At the r2SCAN meta-GGA level, La4Mg (#87) shows an interband ε2 (0.5 eV) of 110, an interband ε2 (0.75 eV) of 82, an interband ε2 (1 eV) of 55, an interband ε2 (1.25 eV) of 43, an interband ε2 (1.5 eV) of 34 and an interband ε2 (2 eV) of 19.

According to r2SCAN meta-GGA, Cs2KCmF6 (#2) has a formation energy of -3.46 eV per atom.

According to r2SCAN meta-GGA, Mn2Pd3Pt3 (Pmmm) has a field gradient Vzz (Mn) of -0.61 ×10²¹ V/m², a field gradient's asymmetry (Mn) of 0.43, a quadrupole coupling size (Mn) of 4.85 MHz and a highest NQR line (Mn) of 1.41 MHz.

According to r2SCAN with spin–orbit coupling, NiMn2Se4 (#227) has an orbital moments (spins along a, Ni) of 0.088 μB, an orbital moments (spins along a, Mn) of 0.017 μB and an orbital moments (spins along a, Se) of 0.007 μB.

At the r2SCAN meta-GGA level, Ga2Al2As2O9 (#55) shows a mean Bader charge (Ga) of 2.00 e, a mean Bader charge (Al) of 2.59 e, a mean Bader charge (As) of 1.84 e and a mean Bader charge (O) of -1.43 e.

At the r2SCAN meta-GGA level, La2RuPt3Al4 (#115) (remark: metallic, and in good metals electrons carry most of the heat) shows a bulk over shear modulus of 3.18, a longitudinal sound speed of 4.41 km/s, a transverse sound speed of 2.07 km/s, a mean sound speed of 2.33 km/s, a Debye temperature of 259 K and a minimum lattice thermal conductivity of 0.66 W/(m K).

At the r2SCAN meta-GGA level, Sr2YbAmO6 (P21/c) shows a field gradient Vzz (Sr) of -5.09 ×10²¹ V/m², a field gradient's asymmetry (Sr) of 0.14, a quadrupole coupling size (Sr) of 37.5 MHz and a highest NQR line (Sr) of 6.25 MHz.

At the r2SCAN meta-GGA level, Zr3Fe4As4 (#6) shows a formation energy of -0.65 eV per atom.

At the r2SCAN meta-GGA level, CaLaPd5Si2 (#123) shows a formation energy of -0.85 eV per atom.

At the r2SCAN+rVV10 level, Tl3PaU2Se6 (#12) shows a states at Fermi level with spin-orbit coupling of 0.44 per eV per atom.

At the r2SCAN+rVV10 level, Y4Te2SeS4 (C2/m) shows a nearest neighbours (Y–S) of 2.69 Å, a nearest neighbours (Te–Te) of 2.79 Å and a nearest neighbours (Y–Se) of 2.95 Å.

According to r2SCAN meta-GGA, BaNiSn2Ge (#107) has a volume of 23.7 Å³ per atom.

At the r2SCAN+U level, Li5Fe2(CO3)2(PO4)2 (P1) shows an energy above hull of 39 meV/atom and a density of 2.87 g/cm³.

According to r2SCAN meta-GGA, RbInW2O8 (P-3m1) has an electron mass (in the ab plane) of 5.0 m_e and an electron mass (along c) of 9.2 m_e.

According to r2SCAN+rVV10, C25H31O2Rh (#1) has an elastic constant (C24) of 0.3 GPa, an elastic constant (C25) of 1.5 GPa, an elastic constant (C26) of -3.0 GPa, an elastic constant (C34) of -4.6 GPa, an elastic constant (C35) of -0.2 GPa and an elastic constant (C36) of 0.7 GPa.

At the r2SCAN meta-GGA level, LiAgPb2F6 (#148) shows a distance to the next valence band of 0.00 eV.